formula & symmetry & case & theory & remark & result \\
\hline
Bi2Sr4Sb & I-42d & neutral missing Sb atom, 28 atoms per supercell, pure elements as reference & PBEsol & - & defect formation enthalpy ΔHf 0.89 eV \\
MoNbV2Te8 & Pmm2 & - & r2SCAN+rVV10 & - & N(E) within ~0.4 eV of EF 0.410 states/eV per atom; largest atomic spin magnetic moment 1.306 μB \\
Zn2Rh2MgLi & P1 & - & PBEsol & - & N(E) within ~0.4 eV of EF 0.416 states/eV per atom; MgRhZn–LiRhZn mixing energy (Amm2 endmembers as reference) 1.547 meV per atom \\
Al2Ni2Ca & Fmmm & - & LDA & - & N(E) within ~0.4 eV of EF 0.566 states/eV per atom \\
Cu2Au7 & P-62m & (10-10) surface, t_film = 13.3 Å & PBEsol & - & N(E) within ~0.2 eV of EF 0.282 states/eV per atom \\
TiRbSe2 & C2/c & (001) surface, t_film = 5.5 Å & HSE03 & - & electron affinity 3.61 eV \\
Pd2LaMgGe2 & - & (10-10) surface slab, slab thickness of about 8 Å, indexed in the ordered cell, Pd atoms nearest the surface replaced with Ag & rev-vdW-DF2 & - & WF 4.47 eV \\
stibnite (Sb2S3) & - & two-dimensional (2D) nanosheet, thickness of 2 layers & rev-vdW-DF2 & - & cleaving energy 0.51 J m-2 \\
beta-PbO & - & Pb-site Ta, site fraction 1/16 & r2SCAN+rVV10 & - & lattice constant a 5.970 Å; unit-cell edge length b 5.498 Å; unit-cell parameter c 4.689 Å; average of the 4 shortest interatomic distances from the doping site 1.953 Å; relative change in volume per atom -0.265 % \\
NbPd8 & I4/mmm & - & SevenNet-l3i5 (machine-learned potential) & - & volume 15.6 Å^3/atom \\
C40 NbGe2 & - & - & PBEsol & without LO-TO splitting & maximum zone-center phonon frequency (no LO-TO splitting) 265 cm⁻¹ \\
NiCo2Ge2 & P-6m2 & Au substituting for Ni, 1 in 6 & r2SCAN & not the ground state & lattice constant a 3.942 Å; unit-cell parameter c 4.972 Å; average of the 11 shortest interatomic distances from the doping site 2.638 Å; relative change in volume per atom 4.342 % \\